Calculated properties

* otherwise clean Si(001)-(2×1), reaction SnCl3* → SnCl2* + Cl* (decomposition of an adsorbed fragment; the group's Cl moves to a surface Si atom that is three or more bonds from its site, and its Sn atom bonds to a surface Si atom that is three or more bonds from its site) at neighbouring atoms of two dimers in one row (Si-SnCl3 and Si-Cl), 2.36 nm² cell: r2SCAN+rVV10 (remark: not checked against measurements; a state with two lone dangling bonds may have a lower, spin-polarized form; the surface rearranged as it relaxed) reaction energy -0.10 eV
* Mo(NH2)(PF3)* → Mo(PF3)* + NH2* on the Mo/N-terminated β-Mo2N(001) surface: r2SCAN+rVV10//rev-vdW-DF2 (remark: this method puts whole depositions too far uphill) surface reaction energy ΔE, each adsorbate in its own cell 0.63 eV
* the reaction H2O* + Br* → HBr* + OH* on Mo/Si-terminated tetragonal MoSi2(110): rev-vdW-DF2 (remark: not checked against measurements) surface reaction energy ΔE, each adsorbate in its own cell 0.87 eV
* elementary step C2* → 2C* on silicon-terminated Mo5Si3(110): rev-vdW-DF2 (remark: not checked against measurements) surface reaction energy ΔE, each adsorbate in its own cell 0.05 eV
* cyclo[C(CHCH2)CHCHCHCH]* + * → cyclo[C(CHCH)CHCHCHCH]* + H* over Rh(100): r2SCAN+rVV10//rev-vdW-DF2 (remark: not checked against measurements) surface reaction energy ΔE, each adsorbate in its own cell -0.06 eV
* reaction Cu(hfac)(cod)* → Cu(cyclo[CH2CH2CHCHCH2CHCHCH])(hfac)* + H* on Al/Cu-terminated θ-CuAl2(101), cod: 1,5-cyclooctadiene, hfac: hexafluoroacetylacetonate: rev-vdW-DF2 (remark: this method puts whole depositions too far uphill; a bond is so stretched that an adsorbate may be little more than its pieces) surface reaction energy ΔE, each adsorbate in its own cell 0.11 eV
* otherwise clean silicon (001) surface with 2×1 periodicity and a single germanium atom immediately below the reaction site, reaction SiH2Cl* → SiHCl* + H* (decomposition of an adsorbed fragment; the group's H moves to a surface Si atom that is three or more bonds from its site, and its Si atom bonds to a surface Si atom that is two bonds from its site) at the two atoms of one dimer (Si-SiH2Cl and Si-Cl), 2.36 nm² cell: rev-vdW-DF2//r2SCAN+rVV10 (remark: not checked against measurements; a bare dimer is flat rather than buckled in some state; the reference surface relaxed to a lower form) reaction energy -0.28 eV
* I loss from SiI3CH3* to give SiI2CH3* and I* on the Si-terminated (210) facet of HfSi (axis convention b < c < a): rev-vdW-DF2 (remark: not checked against measurements; an adsorbate has partly split) surface reaction energy ΔE, each adsorbate in its own cell -0.92 eV
* surface reaction SiH3CH3(ad) → CH3(ad) + SiH3(ad) on Si-terminated TaSi2(10-12) after deposition of 11.8 Si atoms/nm², 1.53 nm² cell: RPBE//rev-vdW-DF2 (remark: not checked against measurements) surface reaction energy ΔE, each adsorbate in its own cell -1.28 eV
* reaction NO* → N* + O* on Al/Cu-terminated η2-CuAl(001) (axes b < c < a): RPBE//rev-vdW-DF2 (remark: not checked against measurements) surface reaction energy ΔE, each adsorbate in its own cell -2.47 eV
* reaction IrO(MeCp)* → IrO* + (MeCp)* on Ir(100): RPBE//rev-vdW-DF2 (remark: this method puts whole depositions too far uphill; an adsorbate's ring lies on the surface, and has nearly left its metal) surface reaction energy ΔE, each adsorbate in its own cell -1.43 eV
* non-crystalline WO3, reaction W-O + HF → W-F + H-O of one molecule with one W-O bond, at one 1.71 Å bond picked for a low transition state, with the attacked W bonded to 5 O, and the leaving O to 1 W: r2SCAN on r2SCAN+rVV10 geometries (remark: the same calculation in r2SCAN+rVV10 missed its lab check on reaction energies; a learned potential made the glass; other bonds change too; its cells are open ones, with large voids; the search is unsure in glasses with a metal; the attacked bond doesn't fully break) reaction energy relative to the gas-phase molecule and the pristine glass (negative = exothermic) -1.32 eV
* reaction Ni(tmeda)Cl2* + H* → Ni(tmeda)Cl* + HCl* on Al-terminated Ni2Al3(10-11), tmeda: tetramethylethylenediamine: r2SCAN+rVV10//rev-vdW-DF2 (remark: this method puts whole depositions too far uphill) surface reaction energy ΔE, each adsorbate in its own cell 1.75 eV
* splitting of chemisorbed Al(C2H5) into a aluminum adatom and adsorbed C2H5 on RuAl(110) with a mixed aluminum/ruthenium termination: optB88-vdW//rev-vdW-DF2 (remark: this method puts whole depositions too far uphill) surface reaction energy ΔE, each adsorbate in its own cell 0.29 eV
* HCN(a) → CH(a) + N(a) on Ti5Si3(0001)-Si/Ti: optB88-vdW//rev-vdW-DF2 (remark: not checked against measurements; the program warned about an electronic state; an adsorbed atom has sunk below the surface) surface reaction energy ΔE, each adsorbate in its own cell -2.29 eV
* Ge(100)-(2×1), with one Br on each dimer atom, etch step (*Ge)GeBr3 + Cl2(g) → *GeCl + GeBr3Cl(g) (Cl2 breaking the last Ge-Ge back bond; once the site has reacted with 2 Br2), 1.28 nm² cell: HSE06-D3(BJ)//r2SCAN+rVV10 (remark: not checked against measurements; includes the strain of a crowded layer; may include the relief of strain in an etched pit) reaction energy ΔEr (free reactants → free products) -3.28 eV